Task: estimate the mBEEF result for cubic ordered Sr0.25Ca0.75Cl2 (space group Pm-3m, No. 221).
Answer: formation energy -2.71 eV per atom

Q: What does GW (G0W0 from r2SCAN) give for Cd3Zn4Se7 (space group R3m)?
A: The theoretical band gap is 1.75 eV.

Q: What does hybrid DFT (HSE06) give for monoclinic In3AlN3Sb (space group Cm, No. 8)?
A: The volume is 17.5 Å³ per atom.

Q: What does DFT (r2SCAN) give for Ti2NbPd (space group Fm-3m)?
A: The resistivity at 300 K is 42.6 μΩ cm.

Measurements on PbF2 (cubic, Fm-3m) find a refractive index of 1.7415 (single crystal, at 1000 nm).
Q: What does HSE06+BSE give for tetragonal PbF2 (lead(II) fluoride) (space group P42/mnm, No. 136)?
A: The binding energy of the lowest direct exciton is 0.715 eV, the energy of the lowest bright exciton is 4.354 eV and the refractive index at 589 nm with excitons is 1.994.

Task: estimate the PET-OMAD-S (machine-learned potential) result for In2GaBAs4 (space group Pmm2).
Answer: bulk modulus 67 GPa

Q: What does DFT (PBEsol) give for HfCoGe2 (space group P4/nmm) (+4.5% biaxial strain in the (110) plane, other dimensions held)?
A: The density of states within about 0.2 eV of the Fermi level is 0.597 states/eV per atom, the energy relative to the unstrained cell is 59.88 meV/atom and the mean in-plane stress, positive in tension is 12.37 GPa.

Task: estimate the DFT (r2SCAN) result for trigonal BiGaSO6 (space group P312, No. 149) (remark: doubtful: two programs disagree under PBEsol).
Answer: static dielectric constant 39.5

Q: What does DFT (r2SCAN) give for monoclinic Bi2InTe2Se2Cl (space group Cm, No. 8) (remark: doubtful: it relaxed to a cell whose proportions differ from the given one's by over 8%)?
A: The theoretical band gap is 0.99 eV.

Measurements on unstrained PbO2 (β, P42/mnm) find an optical gap of 1.7 eV.
Q: What does WC give for pyrite-type lead(IV) oxide (+1.5% shear deformation between [110] and [001])?
A: The theoretical band gap is 0.00 eV.

Q: What does TASK give for monoclinic SnPb2ZnSeTe3 (space group Pm, No. 6)?
A: The mean electron effective mass is 0.25 electron masses.

Q: What does PET-OMat-S (machine-learned potential) give for ZnWN2 (space group P63mc)?
A: The bulk modulus is 254 GPa.

Task: estimate the DFT (r2SCAN) result for tetragonal MgHfN2 (space group I41/amd, No. 141).
Answer: lattice constant a 4.406 Å, lattice constant c 9.118 Å, density 8.662 g/cm³ and mean distance to the nearest neighbour 2.189 Å

Q: What does HSE06+D3 give for trigonal AsSeCl (space group P3m1, No. 156) (+3% equibiaxial strain in (0001), other strain components zero)?
A: The mean distance to the nearest neighbour is 2.640 Å, the shortest distance from Se to its first shell of neighbours is 2.603 Å and the longest distance from Se to its first shell of neighbours is 2.603 Å.

Task: estimate the r2SCAN+D3(BJ) result for ZrTiSnS6 (space group P3m1) (-1% uniaxial strain along [11-20]).
Answer: lattice constant a 3.585 Å, lattice constant c 17.50 Å, density 3.860 g/cm³, mean distance to the nearest neighbour 2.512 Å, shortest distance from Zr to its first shell of neighbours 2.540 Å and longest distance from Zr to its first shell of neighbours 2.548 Å

Task: estimate the DFT (r2SCAN) result for rhombohedral ZrSeH2 (space group R3m, No. 160).
Answer: volume 12.4 Å³ per atom